{"formula": "amorphous SiO2 with 4.1 OH per nm²", "case": "loss peak (mostly the O-H stretch of OH bonded to Hf and Si) in the infrared difference spectrum (after less before, reacting groups only, field normal to the surface, 20 cm-1 line width) of the step O-H* + O-Hf(OMe)3* → (O)2Hf(OMe)2* + MeOH (earlier: Hf(OMe)4 monomer binds at O-H and loses OMe as MeOH), 1.5 nm² cell", "xc": "r²SCAN+rVV10", "remark": "not checked against measurements; one small patch, and a learned potential made the glass; the product may have lower forms", "infrared (IR) absorption intensity lost per simulation cell, as for one line of the same height [km/mol]": 5.1}